DFT results

[rVV10] C14H10Bi4 [P-1, no. 2] (remark: doubtful: the k-mesh, or the interpolation on it, may be too coarse): lowest optical phonon frequency at Γ (imaginary shown as negative) = 31.60 1/cm
[r2SCAN+D3(BJ)] V5Se2 [I4/mmm, no. 139]: lowest optical phonon frequency at Γ (imaginary shown as negative) = 24.61 1/cm
[rVV10] TiVS3Se [Pm, no. 6]: lowest optical phonon frequency at Γ (imaginary shown as negative) = 63.81 1/cm
[DFT (PBEsol)] ZnHfO3 [R-3c, no. 167]: lowest optical phonon frequency at Γ (imaginary shown as negative) = -58.07 1/cm
[PET-MAD-S 1.6 (machine-learned potential)] Ba2MgHgAs4 [I-4m2]: lowest optical phonon frequency at Γ (imaginary shown as negative) = -225.1 1/cm
[r2SCAN meta-GGA] PuIn2 [P6/mmm, no. 191] (remark: not the ground state; doubtful: it relaxed to a cell whose proportions differ from the given one's by over 8%): lowest optical phonon frequency at Γ (imaginary shown as negative) = 44.74 1/cm
[PET-OMat-S (machine-learned potential)] Hg2CdTe3 [P-3m1, no. 164]: lowest optical phonon frequency at Γ (imaginary shown as negative) = -50.02 1/cm
[DFT (PBEsol)] KMnBiCl6 [P312, no. 149]: lowest optical phonon frequency at Γ (imaginary shown as negative) = 28.83 1/cm
[rVV10] C8H10ClN3O [P-1, no. 2], pressure: 1.5 GPa: lowest optical phonon frequency at Γ (imaginary shown as negative) = 53.02 1/cm
[DFT (PBEsol)] potassium antimony hexafluoride [R-3, no. 148], in the KUF6 lattice: lowest optical phonon frequency at Γ (imaginary shown as negative) = 40.04 1/cm
[PBEsol+D3(BJ)] TeAsI [P3m1, no. 156]: lowest optical phonon frequency at Γ (imaginary shown as negative) = 82.18 1/cm
[DFT (PBEsol)] argyrodite Li6PSe5Cl: lowest optical phonon frequency at Γ (imaginary shown as negative) = -178.4 1/cm, birefringence Δn (n_e − n_o) = 0.000